Simulation summary

thermal ALD of Ni on Ni(111) using Ni(CH2CHCH2)Cp followed by NH3 and then H2, doses: 10 Pa for 2 s then 100 Pa for 10 s then 100 Pa for 10 s, with 5 s purges; a mean-field microkinetic model on r2SCAN+rVV10//rev-vdW-DF2 (worse than guessing on published processes) (remark: this model missed its lab check; the model has no sink for the precursor's carbon, so any that stays limits growth; self-limited growth); net Ni growth per cycle at 300 °C 2.2 atoms/nm²; net Ni growth per cycle at 400 °C 2.2 atoms/nm²